DFT results

| formula | symmetry | theory | remark | near-Fermi-level density of states (DOS, window half-width ≈ 0.2 eV) [states/eV per atom] |
|---|---|---|---|---|
| Mg5Pd4Pt | P4/mmm, no. 123 | r2SCAN+SOC | doubtful | 0.256 |